First-principles data

We ran r2SCAN-D4//ωB97X-D3(BJ) on the gas-phase dissociative ionization e⁻ + Ti(MeCp)H3 → TiH3⁺ (rearranged) + MeCp + 2 e⁻ (remark: not checked against measurements) and found that its thermochemical threshold energy at 0 K is 11.15 eV.
We ran r2SCAN-D4//ωB97X-D3(BJ) on the gas-phase dissociative ionization e⁻ + Ru(CO)2(tBu-dad) → Ru(CO)2 + tBu-dad⁺ + 2 e⁻ (tBu-dad: 1,4-di-tert-butyl-1,4-diazabutadiene) (remark: not checked against measurements; a ground state's spin is unsure) and found that its thermochemical threshold energy at 0 K is 11.06 eV.
When the gas-phase dissociative ionization e⁻ + C2F5CH=CH2 → C2F5 + C2H3⁺ + 2 e⁻ (parent molecule: 3,3,4,4,4-pentafluoro-1-butene) is calculated with CCSD(T)//ωB97X-D3(BJ), the thermochemical threshold energy at 0 K is 13.19 eV.
We ran ωB97M-V//ωB97X-D3(BJ) on the gas-phase ion-pair formation e⁻ + TeCl(NHtBu) → Te(NHtBu)⁺ + Cl⁻ + e⁻ (remark: not checked against measurements; a ground state's spin is unsure; spin-contaminated) and found that its thermochemical threshold energy at 0 K is 6.69 eV.
We ran PBE0-D3(BJ)//ωB97X-D3(BJ) on the gas-phase dissociative electron attachment e⁻ + CoH(iPr-amd) → Co(iPr-amd)⁻ + H (iPr-amd: N,N'-diisopropylacetamidinato) (remark: not checked against measurements; a ground state's spin is unsure) and found that its thermochemical threshold energy at 0 K is 2.57 eV.
When the gas-phase dissociative ionization e⁻ + Sc(iPr)Cl2 → Sc(iPr)Cl⁺ + Cl + 2 e⁻ is calculated with ωB97M-V//ωB97X-D3(BJ) (remark: not checked against measurements), the thermochemical threshold energy at 0 K is 11.15 eV.
When the gas-phase dissociative electron attachment e⁻ + FeCpMe(CO)2 → FeMe(CO)2 + Cp⁻ is calculated with PBE0-D3(BJ)//ωB97X-D3(BJ) (remark: not checked against measurements; the double hybrid and the other functionals disagree; a ground state's spin is unsure), the thermochemical threshold energy at 0 K is 1.60 eV.
When the gas-phase dissociative electron attachment e⁻ + NiCl2(tmeda) → NiCl2⁻ + tmeda (tmeda: tetramethylethylenediamine) is calculated with r2SCAN-D4//ωB97X-D3(BJ) (remark: not checked against measurements), the thermochemical threshold energy at 0 K is -0.32 eV.
We ran B2GP-PLYP-D3(BJ)//ωB97X-D3(BJ) on the gas-phase ion-pair formation e⁻ + MoO2H(iPr-amd) → MoO2(iPr-amd)⁺ + H⁻ + e⁻ (iPr-amd: N,N'-diisopropylacetamidinato) (remark: not checked against measurements) and found that its thermochemical threshold energy at 0 K is 8.81 eV.
We ran CCSD(T)//ωB97X-D3(BJ) on the gas-phase dissociative ionization e⁻ + Si(tBu)F3 → Si(tBu)F2 + F⁺ + 2 e⁻ (remark: not checked against measurements) and found that its thermochemical threshold energy at 0 K is 24.39 eV.
We ran PBE0-D3(BJ)//ωB97X-D3(BJ) on the gas-phase dissociative electron attachment e⁻ + ScCl2(NHtBu) → ScCl2 + NHtBu⁻ (remark: not checked against measurements) and found that its thermochemical threshold energy at 0 K is 3.56 eV.
We ran ωB97M-V//ωB97X-D3(BJ) on the gas-phase dissociative ionization e⁻ + Mn(NH2)(CO)3 → Mn(CO)3 + NH2⁺ + 2 e⁻ (remark: not checked against measurements; unsure, as CCSD(T) disagrees; the double hybrid and the other functionals disagree) and found that its thermochemical threshold energy at 0 K is 14.39 eV.